Compound & Space group & Case & Functional & Result \\
\hline
InGaSe2 & P21/m & - & PET-OMAD-S (machine-learned potential) & ΔE$_f$ -0.39 eV atom⁻¹ \\
MgAg$_2$SiTe$_4$ & I$\bar{4}$2m & (100) plane strained biaxially by -3% & SG4 & mean atomic volume 29.7 Å^3/atom \\